DFT results

Task: estimate the transition-state theory on r2SCAN+rVV10 (no better than guessing on published processes) result for the initial uptake of dicarbonyl(methylcyclopentadienyl)(nitrosyl)molybdenum after the inhibitor acetic acid (100 Pa; a layer with a one-molecule gap in each cell wherever it stays) on bare W(110) versus amorphous Si3N4 with 4.3 NH2 and 4.3 NH per nm² (precursor at 10 Pa) (remark: this method missed its lab check on sticking probabilities; first steps on ideal surfaces, not a film's selectivity; one patch of a glass that a learned potential made; the limits are for a further step that takes 1 s or no time; the slab has a lower form; this approach missed its lab check on selectivity; uptake on W(110) is rough).
Answer: lower limit of the common logarithm of the W(110)-to-Si$_{3}$N$_{4}$ uptake-rate ratio at 150 °C -15.1, lower limit of the common logarithm of the W(110)-to-Si$_{3}$N$_{4}$ uptake-rate ratio at 250 °C -13.0, lower limit of the common logarithm of the W(110)-to-Si$_{3}$N$_{4}$ uptake-rate ratio at 350 °C -11.6, upper bound on log10 of the uptake-rate ratio, W(110) to Si$_{3}$N$_{4}$, at 150 °C -7.0, upper bound on log10 of the uptake-rate ratio, W(110) to Si$_{3}$N$_{4}$, at 250 °C -6.5 and upper bound on log10 of the uptake-rate ratio, W(110) to Si$_{3}$N$_{4}$, at 350 °C -6.1